First-principles data

| formula | space group | system | method | remark | result |
|---|---|---|---|---|---|
| K₂SiO₂N₂H₄ | P2₁/c, No. 14 | - | r2SCAN | - | frequency of the strongest IR mode 750 1/cm; infrared intensity IIR of the strongest IR-active phonon 493 km/mol; total IR intensity 4209 km/mol; highest polar longitudinal optical phonon frequency 3517 1/cm |
| hafnium tantalum molybdenum oxide HfTaMoO₆ | P3̄1c, No. 163 | absolute temperature 300 K | r2SCAN+U | - | phonon frequency below which 50% of the heat is carried 54 1/cm; phonon frequency below which 90% of the heat is carried 196 1/cm |
| titanium tin oxide TiSn₂O₆ | P4₂/mnm, No. 136 | electrons in the conduction band | HSE06+SOC | - | Seebeck coefficient S at T = 600 K and doping concentration 1e+18 cm⁻³ -598 uV/K; Seebeck coefficient S at T = 600 K and doping concentration 1e+19 cm⁻³ -400 uV/K; Seebeck coefficient S at T = 600 K and doping concentration 1e+20 cm⁻³ -213 uV/K; Seebeck coefficient S at T = 600 K and doping concentration 1e+21 cm⁻³ -89 uV/K |
| intermetallic Ag₃Sn | Imm2, No. 44 | - | r2SCAN | - | median phonon energy weighted by contribution to the resistivity at 77 K 7.9 meV |
| iridium sulfide IrS₄ | P2₁/c, No. 14 | absolute temperature 300 K | r2SCAN+rVV10 | metallic, and in good metals electrons carry most of the heat; the lattice part leaves out scattering by electrons, so may be too high | κ_lat 14 W/mK; κL (isotopically pure) 14 W/mK; lattice thermal conductivity at a grain size of 100 nm 6.4 W/mK; thermal diffusivity due to phonons 7.1 mm²/s; CV 1.93 MJ/(m³ K); specific-heat-weighted anharmonic phonon linewidth in percent of frequency 1.2 |
| magnesium zinc telluride Mg₃ZnTe₄ | P4̄3m, No. 215 | electrons in the conduction band | HSE06+SOC | - | maximum power factor per unit relaxation time (PF/τ) at 300 K 3.3 ×10¹⁰ W/(m K² s); maximum power factor per unit relaxation time (PF/τ) at 600 K 9.4 ×10¹⁰ W/(m K² s); maximum power factor per unit relaxation time (PF/τ) at 900 K 22 ×10¹⁰ W/(m K² s) |
| IrSe₂F | R3m, No. 160 | absolute temperature 300 K | r2SCAN+rVV10 | - | median mean free path of heat carriers 63 nm; median group velocity of heat-carrying phonons 2.6 km s⁻¹; median τph (heat carriers) 20 ps |
| PtGeO₄ | C2/m, No. 12 | - | r2SCAN+rVV10 | - | vibrational Helmholtz energy A_vib at 50 K 80 meV atom⁻¹; vibrational Helmholtz energy A_vib at 100 K 79 meV atom⁻¹; vibrational Helmholtz energy A_vib at 200 K 72 meV atom⁻¹; vibrational Helmholtz energy A_vib at 298 K 60 meV atom⁻¹; vibrational Helmholtz energy A_vib at 600 K -11 meV atom⁻¹; vibrational Helmholtz energy A_vib at 1000 K -159 meV atom⁻¹ |